First-principles data

Task: estimate the DFT (r2SCAN) result for Ti6GeBi2 (No. 189).
Answer: unscreened plasma energy of free electrons 1.49 eV, least unscreened plasma energy over polarisations 1.43 eV, lowest plasmon 17.44 eV, plasmonic quality −ε1/ε2 at 633 nm 0.11, sunlight absorbed by an opaque piece 45 % and daylight through a 10 nm film 32 %

Task: estimate the DFT (r2SCAN) result for ZrPd4Zn2In (No. 123).
Answer: unscreened plasma energy of free electrons 5.28 eV, least unscreened plasma energy over polarisations 4.02 eV, lowest plasmon 12.54 eV, sunlight absorbed by an opaque piece 43 %, daylight through a 10 nm film 32 % and width of hyperbolic range 0.00 eV

Q: What does DFT (r2SCAN) give for SrPd3 (R-3m)?
A: The unscreened plasma energy of free electrons is 2.85 eV, the least unscreened plasma energy over polarisations is 2.18 eV, the lowest plasmon is 8.71 eV, the plasmonic quality −ε1/ε2 at 633 nm is 0.18, the sunlight absorbed by an opaque piece is 42 % and the daylight through a 10 nm film is 27 %.

Q: What does DFT (r2SCAN) give for BaHg (No. 221)?
A: The unscreened plasma energy of free electrons is 5.02 eV, the lowest plasmon is 3.64 eV, the width of clear window above plasmon is 0.00 eV, the plasmonic quality −ε1/ε2 at 633 nm is 0.73, the sunlight absorbed by an opaque piece is 33 % and the daylight through a 10 nm film is 39 %.